{"formula": "WSnO₄", "sg": "Pnna, orthorhombic", "case": "ε_biax = +0.75% in the (100) plane", "xc": "DD-RSH-CAM", "remark": "doubtful: the cell may not be fully relaxed", "theoretical band gap [eV]": 2.80, "measured": "unstrained WSnO4 (α, Pnna): band gap = 1.7 eV (approximate)"}
{"formula": "InNbO4", "sg": "P2/c", "xc": "HSE06+BSE", "binding energy of the lowest direct exciton [eV]": 0.769, "energy of the lowest bright exciton [eV]": 4.268, "refractive index at 589 nm with excitons": 2.262}
{"formula": "TlHBr", "sg": "Immm", "xc": "PET-OMat-S (machine-learned potential)", "remark": "without LO-TO splitting", "highest zone-center phonon frequency [cm-1]": 4283}
{"formula": "ZrTaTi₂Ge₂", "sg": "P4mm, tetragonal", "xc": "r2SCAN-L", "density of states within about 0.2 eV of the Fermi level [states/eV per atom]": 0.722}